First-principles data

With HSE06, we obtain for orthorhombic TiTa (Cmmm, no. 65) a density of states within about 0.2 eV of the Fermi level of 1.097 states/eV per atom.

With MS1, we obtain for an atomically thin sheet of HfSnSSe3 an ionization energy of 6.29 eV.

With HSE06, we obtain for the neutral Va_Ta defect in tetragonal ScZrTaO6 (P4_2nm, no. 102) (vs. pure elements, 36 atoms/cell) (remark: doubtful: it includes the strain energy of another functional's geometry) a formation energy of 19.17 eV.

With r2SCAN, we obtain for rhombohedral Ba6Sr8Ca (10-11) (R-3, no. 148) (8.6 Å slab) a mean distance to the nearest neighbour of 4.143 Å, a distance between the film's outermost nuclei of 7.742 Å and a shortest distance between two atoms of 4.040 Å.